Calculated properties

HSE06 on r2SCAN geometries run on a-In–Ga–Zn–O with cation ratio In:Ga:Zn = 3:2:1, O atom (bonded to 2 In and 2 Ga at 1.91 to 2.41 Å), undefected host, quenched structure no. 8 (remark: such values missed their lab check; a learned potential made the glass) finished: C_Q (e²qQ/h) of ¹⁷O = 3.17 MHz
HSE06 on r2SCAN geometries run on amorphous GaZnO_x (Ga/Zn = 1/1), O atom (bonded to 2 Ga and 1 Zn at 1.84 to 1.94 Å), undefected host, quenched structure no. 8 (remark: such values missed their lab check; a learned potential made the glass) finished: C_Q (e²qQ/h) of ¹⁷O = 5.66 MHz
HSE06 on r2SCAN geometries run on a-In–Ga–Zn–O with cation ratio In:Ga:Zn = 2:3:1, O atom (bonded to 1 In, 2 Ga and 1 Zn at 1.88 to 2.42 Å), undefected host, quenched structure no. 3 (remark: such values missed their lab check; a learned potential made the glass) finished: C_Q (e²qQ/h) of ¹⁷O = 3.70 MHz
r²SCAN run on a-In–Ga–Zn–O with cation ratio In:Ga:Zn = 1:4:1, O atom (bonded to 1 In and 2 Ga at 1.84 to 2.08 Å) (the higher in coupling of 2 such), undefected host, quenched structure no. 6 (remark: such values missed their lab check; a learned potential made the glass) finished: C_Q (e²qQ/h) of ¹⁷O = 6.54 MHz, quadrupolar asymmetry = 0.24
HSE06 on r2SCAN geometries run on amorphous InGaO_x (In/Ga = 1/1), O atom (bonded to 2 In and 1 Ga at 1.81 to 2.13 Å), undefected host, quenched structure no. 8 (remark: such values missed their lab check; a learned potential made the glass) finished: C_Q (e²qQ/h) of ¹⁷O = 5.96 MHz
r²SCAN run on amorphous Ga-Zn oxide (Ga:Zn = 5:1), O atom (bonded to 3 Ga at 1.83 to 2.02 Å), defect-free, quenched sample 5 (remark: such values missed their lab check; a learned potential made the glass) finished: C_Q (e²qQ/h) of ¹⁷O = 5.76 MHz, quadrupolar asymmetry = 0.57
LAK on r2SCAN geometries run on amorphous In-Zn oxide (In:Zn = 2:1), O atom (bonded to 2 In and 2 Zn; 3.88 Å from the defect) at an O vacancy holding one H (charge +1; as H on metal; the missing O was bonded to 1 In and 2 Zn; nearest metals Zn at 1.9 Å, In at 1.9 Å, Zn at 2.4 Å, In at 3.4 Å and In at 3.5 Å) (remark: such values missed their lab check; a learned potential made the glass) finished: C_Q (e²qQ/h) of ¹⁷O = -2.17 MHz
LAK on r2SCAN geometries run on amorphous Ga-Zn oxide (Ga:Zn = 2:1), O atom (bonded to 1 Ga and 2 Zn; 3.78 Å from the defect) at interstitial H (charge -1; as a hydroxyl; nearest metals Ga at 2.4 Å, Zn at 2.4 Å, Zn at 2.5 Å, Ga at 3.0 Å and Ga at 3.4 Å) (remark: such values missed their lab check; a learned potential made the glass; metals trap two of the electrons; includes a lasting rearrangement of the glass) finished: C_Q (e²qQ/h) of ¹⁷O = 4.13 MHz
LAK on r2SCAN geometries run on amorphous InGaO_x (In/Ga = 1/5), O atom (bonded to 4 Ga; to 3 Ga without the defect; 3.40 Å from the defect) at an O vacancy holding one H (charge +1; as H on metal; the missing O was bonded to 3 Ga; nearest metals Ga at 1.8 Å, Ga at 2.0 Å, Ga at 2.1 Å, Ga at 3.1 Å and Ga at 3.6 Å) (remark: such values missed their lab check; a learned potential made the glass) finished: C_Q (e²qQ/h) of ¹⁷O = -2.17 MHz
LAK on r2SCAN geometries run on amorphous InGaO_x (In/Ga = 1/2), O atom (bonded to 1 In and 2 Ga; to 3 Ga without the defect; 3.82 Å from the defect) at an O vacancy (charge +2; the missing O was bonded to 2 Ga; nearest metals Ga at 1.9 Å, Ga at 2.7 Å, Ga at 2.8 Å, In at 2.8 Å and Ga at 3.1 Å) (remark: such values missed their lab check; a learned potential made the glass) finished: C_Q (e²qQ/h) of ¹⁷O = 3.48 MHz
r²SCAN run on amorphous Ga2O3 (a-Ga2O3), O atom (bonded to 3 Ga; 2.84 Å from the defect) at interstitial H (charge -1; as H on metal; nearest metals Ga at 1.6 Å, Ga at 1.8 Å, Ga at 3.3 Å, Ga at 3.3 Å and Ga at 3.4 Å) (remark: such values missed their lab check; a learned potential made the glass; usually not the lowest form at this charge) finished: C_Q (e²qQ/h) of ¹⁷O = 5.23 MHz, quadrupolar asymmetry = 0.27
HSE06 on r2SCAN geometries run on amorphous GaZnO_x (Ga/Zn = 1/2), O atom (bonded to 1 Ga and 2 Zn; 3.81 Å from the defect) at an O vacancy holding two H (charge 0; as two H on metals; the missing O was bonded to 1 Ga and 3 Zn; nearest metals Ga at 1.8 Å, Zn at 2.1 Å, Zn at 2.2 Å, Zn at 3.1 Å and Zn at 3.2 Å) (remark: such values missed their lab check; a learned potential made the glass; includes a lasting rearrangement of the glass) finished: C_Q (e²qQ/h) of ¹⁷O = 4.41 MHz